formula; space group; system; method; remark; electronic density of states near the Fermi level (within about 0.2 eV) [states/eV per atom]
BiPdBaO6; P312; using the BaPdSbO6 cell parameters; PBEsol; -; 0.951
GaNb5; P2/m; uniaxial ε_[100] = +1.5%, ε⊥ = 0; r2SCAN; -; 0.843
Ir3Ti2La; P4/mmm; -; PBEsol; doubtful; 0.397
NbAuLi; Cmme; -; WC; -; 0.473